Simulation summary

ordered GeSe$_{0.5}$Te$_{0.5}$ in Cm ([100], [010] shear strain component = +2.4%) was studied in SevenNet-l3i5 (machine-learned potential) (remark: doubtful: a label or description may not fit the structure that was computed), where its total energy per atom referenced to zero strain equals 0.354 meV per atom and its shear stress τ equals 0.179 GPa.